Computed values

| Crystal | Space group | Case | Theory | Remark | Result |
|---|---|---|---|---|---|
| ZnO | P6₃mc, No. 186 | (0001) I1 intrinsic stacking fault, repeated every 50 Å | r2SCAN | not checked against measurements | calculated decrease in band gap 0.021 eV; valence band maximum relative to that of the perfect crystal 0.011 eV; conduction band minimum relative to that of the pristine bulk -0.010 eV |
| Ge | Fd-3m | coherent twin boundary on (111), under 3% compressive strain along the plane's normal, counting the work against that constant stress, repeated every 35 Å | TASK on r2SCAN geometries | not checked against measurements; a shift away from the gap comes only from the repetition | calculated decrease in band gap 0.048 eV; valence band maximum relative to that of the perfect crystal -0.006 eV; conduction band minimum relative to that of the pristine bulk -0.054 eV |
| ZnTe | F4̄3m, No. 216 | shifted (110) antiphase boundary, after sliding sideways from the ideal structure, repeated every 30 Å | r2SCAN | not checked against measurements; a shift away from the gap comes only from the repetition | calculated decrease in band gap 0.032 eV; valence band maximum relative to that of the perfect crystal 0.066 eV; conduction band minimum relative to that of the pristine bulk 0.034 eV |
| CdS | P63mc | I1 stacking fault on (0001), under 2% tensile biaxial strain in the plane, repeated every 50 Å | HSE06 on r2SCAN geometries | not checked against measurements | calculated decrease in band gap 0.016 eV; valence band maximum relative to that of the perfect crystal 0.005 eV; conduction band minimum relative to that of the pristine bulk -0.011 eV; calculated band gap of the unfaulted crystal 2.121 eV |
| BP | F-43m | intrinsic stacking fault on (111), repeated every 45 Å | r2SCAN | not checked against measurements; a shift away from the gap comes only from the repetition | calculated decrease in band gap 0.022 eV; valence band maximum relative to that of the perfect crystal 0.061 eV; conduction band minimum relative to that of the pristine bulk 0.039 eV |
| GaSb | F4̄3m, No. 216 | antiphase boundary with (110) as its boundary plane, repeated every 30 Å | HSE06 on r2SCAN geometries | not checked against measurements | calculated decrease in band gap 0.183 eV; valence band maximum relative to that of the perfect crystal 0.168 eV; conduction band minimum relative to that of the pristine bulk -0.015 eV; calculated band gap of the unfaulted crystal 0.763 eV |
| AlSb | F-43m | extrinsic stacking fault on (111), repeated every 46 Å | r2SCAN | not checked against measurements | calculated decrease in band gap 0.027 eV; valence band maximum relative to that of the perfect crystal 0.023 eV; conduction band minimum relative to that of the pristine bulk -0.004 eV |
| CdTe | F4̄3m, No. 216 | antiphase boundary with (110) as its boundary plane, after sliding sideways from the ideal structure, under 2% compressive biaxial strain in the plane, repeated every 31 Å | HSE06 on r2SCAN geometries | not checked against measurements | calculated decrease in band gap 0.576 eV; valence band maximum relative to that of the perfect crystal 0.333 eV; conduction band minimum relative to that of the pristine bulk -0.243 eV; calculated band gap of the unfaulted crystal 1.485 eV |
| InP | F4̄3m, No. 216 | antiphase boundary with (110) as its boundary plane, after sliding sideways from the ideal structure, under 2% tensile biaxial strain in the plane, repeated every 29 Å | r2SCAN | not checked against measurements; a shift away from the gap comes only from the repetition | calculated decrease in band gap 0.305 eV; valence band maximum relative to that of the perfect crystal 0.325 eV; conduction band minimum relative to that of the pristine bulk 0.020 eV |
| Si | P6₃/mmc, No. 194 | intrinsic I2 fault on the (0001) plane, repeated every 51 Å | HSE06 on r2SCAN geometries | a shift away from the gap comes only from the repetition | calculated decrease in band gap -0.019 eV; valence band maximum relative to that of the perfect crystal -0.019 eV; conduction band minimum relative to that of the pristine bulk 0.001 eV |
| GaN | P63mc | inversion domain boundary of the type IDB* on (10-10), repeated every 30 Å | TASK on r2SCAN geometries | not checked against measurements; a shift away from the gap comes only from the repetition | calculated decrease in band gap 0.007 eV; valence band maximum relative to that of the perfect crystal 0.023 eV; conduction band minimum relative to that of the pristine bulk 0.017 eV |
| AlN | F4̄3m, No. 216 | coherent (111) twin boundary, a rotation twin, repeated every 36 Å | r2SCAN | not checked against measurements; a shift away from the gap comes only from the repetition | calculated decrease in band gap 0.007 eV; valence band maximum relative to that of the perfect crystal 0.050 eV; conduction band minimum relative to that of the pristine bulk 0.042 eV |
| SiC | F4̄3m, No. 216 | coherent (111) twin boundary, a rotation twin, under 2% compressive biaxial strain in the plane, repeated every 36 Å | HSE06 on r2SCAN geometries | not checked against measurements; a shift away from the gap comes only from the repetition; not converged with the faults' spacing | calculated decrease in band gap -0.057 eV; valence band maximum relative to that of the perfect crystal 0.017 eV; conduction band minimum relative to that of the pristine bulk 0.074 eV |
| C | Fd3̄m, No. 227 | intrinsic stacking fault (ISF) on (111), under 2% compressive biaxial strain in the plane, repeated every 47 Å | r2SCAN | not checked against measurements; a shift away from the gap comes only from the repetition | calculated decrease in band gap 0.008 eV; valence band maximum relative to that of the perfect crystal 0.046 eV; conduction band minimum relative to that of the pristine bulk 0.038 eV |
| CdSe | P6₃mc, No. 186 | intrinsic I2 fault on the (0001) plane, repeated every 50 Å | r2SCAN | not checked against measurements | calculated decrease in band gap 0.015 eV; valence band maximum relative to that of the perfect crystal 0.002 eV; conduction band minimum relative to that of the pristine bulk -0.013 eV |
| AlAs | F-43m | coherent twin boundary on (111), a rotation twin, repeated every 36 Å | HSE06 on r2SCAN geometries | not checked against measurements; a shift away from the gap comes only from the repetition | calculated decrease in band gap -0.038 eV; valence band maximum relative to that of the perfect crystal 0.012 eV; conduction band minimum relative to that of the pristine bulk 0.050 eV |
| BAs | F4̄3m, No. 216 | shifted (110) antiphase boundary, repeated every 31 Å | TASK on r2SCAN geometries | not checked against measurements | calculated decrease in band gap 0.219 eV; valence band maximum relative to that of the perfect crystal 0.119 eV; conduction band minimum relative to that of the pristine bulk -0.101 eV |
| ZnS | F4̄3m, No. 216 | shifted (110) antiphase boundary, after sliding sideways from the ideal structure, repeated every 31 Å | r2SCAN | not checked against measurements; a shift away from the gap comes only from the repetition | calculated decrease in band gap 0.072 eV; valence band maximum relative to that of the perfect crystal 0.097 eV; conduction band minimum relative to that of the pristine bulk 0.024 eV |
| GaP | P63mc | inversion domain boundary of the type IDB* on (10-10), repeated every 30 Å | HSE06 on r2SCAN geometries | not checked against measurements; a shift away from the gap comes only from the repetition | calculated decrease in band gap -0.004 eV; valence band maximum relative to that of the perfect crystal -0.013 eV; conduction band minimum relative to that of the pristine bulk -0.009 eV |
| BN | P63mc | inversion domain boundary of Holt's type on (10-10), repeated every 31 Å | HSE06 on r2SCAN geometries | not checked against measurements | calculated decrease in band gap 1.410 eV; valence band maximum relative to that of the perfect crystal 1.261 eV; conduction band minimum relative to that of the pristine bulk -0.149 eV; calculated band gap of the unfaulted crystal 6.521 eV |
| GaAs | F-43m | intrinsic stacking fault on (111), under 2% compressive biaxial strain in the plane, repeated every 46 Å | r2SCAN | not checked against measurements; a shift away from the gap comes only from the repetition | calculated decrease in band gap 0.013 eV; valence band maximum relative to that of the perfect crystal 0.021 eV; conduction band minimum relative to that of the pristine bulk 0.008 eV |
| InN | P63mc | extrinsic stacking fault on (0001), repeated every 54 Å | TASK on r2SCAN geometries | not checked against measurements | calculated decrease in band gap 0.139 eV; valence band maximum relative to that of the perfect crystal 0.084 eV; conduction band minimum relative to that of the pristine bulk -0.055 eV |